DFT results

disordered RuO2 adlayer on Ru(0001) with surface OH coverage of 3.8 per nm² (model of native RuOx on Ru), reaction C3H9Si* + H2O → C3H10OSi + H* at a full inhibitor layer of (dimethylamino)trimethylsilane (bound by SiMe3(NMe2) + H* → SiC3H9* + C2H7N; 2.5 per nm²), 1.57 nm² cell, gas at 10 Pa by transition-state theory on r²SCAN+rVV10 (remark: this method missed its lab check on layers' densities and losses; a higher saddle may lie on the way; a lower path may exist; one patch of a glass that a learned potential made; with estimated vibrations) → log10 of the prefactor of the reaction from the adsorbed state in s⁻¹ at 250 °C 12.9, log10[k(250 °C)/s⁻¹] for the adsorbed precursor state reacting -6.4
amorphous HfO2 with 6.7 OH per 100 Å² of surface, reaction SiMe3(NHSiMe3) → SiMe3* + NHSiMe3* (with one of the surface's OH pulled off it and onto the Si, so that the unit has no bond to the surface; SiMe3(NHSiMe3) = hexamethyldisilazane), 1.19 nm² cell, gas at 10 Pa by transition-state theory on r²SCAN+rVV10 (remark: this method missed its lab check on sticking probabilities; one patch of a glass that a learned potential made; with estimated vibrations) → log10 of the prefactor of the reaction from the adsorbed state in s⁻¹ at 250 °C 11.5, log10[k(250 °C)/s⁻¹] for the adsorbed precursor state reacting -0.5
bare W(110) slab, reaction MoO2(acac)2 → C10H13MoO6* + H* (by C-H scission; MoO2(acac)2 = bis(acetylacetonato)dioxomolybdenum) at a full inhibitor layer of aniline (bound by aniline → C6H6N* + ½ H2; 2.7 per nm²), 1.48 nm² cell, gas at 10 Pa by transition-state theory on r²SCAN+rVV10 (remark: not checked against measurements; with estimated vibrations) → log10 of the prefactor of the reaction from the adsorbed state in s⁻¹ at 250 °C 13.1, log10[k(250 °C)/s⁻¹] for the adsorbed precursor state reacting -11.9
native cobalt oxide, modelled as wurtzite CoO(0001) with 5.7 bridging OH/nm², reaction Mo(C6H6)2 → C12H11Mo* + H* (by C-H scission), 1.40 nm² cell, gas at 10 Pa by transition-state theory on r²SCAN+rVV10 (remark: this method missed its lab check on sticking probabilities; a lower path may exist; with estimated vibrations) → log10 of the prefactor of the reaction from the adsorbed state in s⁻¹ at 250 °C 12.9, log10[k(250 °C)/s⁻¹] for the adsorbed precursor state reacting -4.3